First-principles data

Q: What does HSE06 give for BrHg4In in No. 2?
A: The computed band gap is 0.00 eV.

Q: What does r²SCAN give for Na3O6PdZn2 in No. 12?
A: The computed band gap is 0.00 eV.

Q: What does r²SCAN+rVV10 give for Ag2WS4 in I-42m?
A: The computed band gap is 1.46 eV.

Q: What does HSE06 give for Ba2BiGaP in No. 11?
A: The computed band gap is 0.00 eV.

Q: What does HSE06 give for MgO7P2V in No. 14?
A: The computed band gap is 4.11 eV.

Task: estimate the HSE06 result for Na3VOS3 in Pnma.
Answer: computed band gap 2.85 eV

Task: estimate the HSE06 result for MnRh2Se2Te2 in No. 12.
Answer: computed band gap 0.00 eV

Q: What does HSE06 give for Cl2F6Rb3W in No. 164?
A: The computed band gap is 2.21 eV.

Q: What does r²SCAN give for HfNb3Sn2C2 in P3m1?
A: The computed band gap is 0.00 eV.

Task: estimate the HSE06 result for C10H4Cl2N4S4 in P21/c.
Answer: computed band gap 2.02 eV

Q: What does HSE06 give for Cl3CuRb2 in No. 62?
A: The computed band gap is 3.93 eV.

Q: What does HSE06 give for Ce4ClS3 in No. 65?
A: The computed band gap is 0.00 eV.

Task: estimate the r²SCAN+rVV10 result for Rb3Np3ZrSe8 in R-3m.
Answer: computed band gap 0.46 eV

Q: What does HSE06 give for At4MgRb2 in No. 139?
A: The computed band gap is 2.62 eV.

Q: What does HSE06 give for As2CuO6 in No. 15?
A: The computed band gap is 3.59 eV.

Task: estimate the HSE06 result for AlGa2Sb3 in No. 119.
Answer: computed band gap 1.18 eV